At the PBEsol ΔSCF on r²SCAN+rVV10 geometries level, a surface Al atom (bonded to 3 O, and to Cl of the adsorbate; 0.5 Å above the adsorbate-free surface's top heavy atom) beside reacted SiMe2Cl2 (split into C2H6ClSi (on O) and Cl (on Al)) on bare α-Al2O3(0001) (coverage 0.73 per nm²) (remark: its lab check passed, but had no case like this; other products may be lower) shows a core-level Al 2p3/2 binding-energy shift (relative to the substrate's own line) of -0.65 eV.
At the HSE06 ΔSCF on r²SCAN+rVV10 geometries level, an Al atom (bonded to 3 Cl, and to 3 O of the surface) of intact adsorbed AlCl3 on (0001) face of AlN with three quarters of its outermost aluminum atoms bound to OH and the remainder to H₂O (coverage 1.00 per nm²) (remark: not checked against measurements; the slab has an unscreened polarization field; the surface is metastable, as it has a lower form; a bond of the surface opens) shows a core-level Al 2p3/2 binding-energy shift (relative to Al bonded to 3 Cl in gaseous AlCl3) of -3.36 eV.
At the HSE06 ΔSCF on r²SCAN+rVV10 geometries level, an Al atom (bonded to 3 C, and to N of the surface) of intact adsorbed AlEt3 on bare GaN (10-10) substrate (coverage 1.01 per nm²) (remark: not checked against measurements; at best metastable, as a reacted form is lower) shows a core-level Al 2p3/2 binding-energy shift (relative to Al bonded to 3 C in gaseous AlEt3) of -0.96 eV.
At the PBEsol ΔSCF on r²SCAN+rVV10 geometries level, an Al atom (bonded to 2 C and Cl, and to O of the surface) of intact adsorbed [AlMe2Cl]2 on α-cristobalite SiO2(101) with 4.9 single silanols per nm² (coverage 0.61 per nm²) (remark: not checked against measurements; partly dissociated, with a bond stretched by over 18%) shows a core-level Al 2p3/2 binding-energy shift (relative to Al bonded to 2 C and 2 Cl in gaseous [AlMe2Cl]2) of -0.61 eV.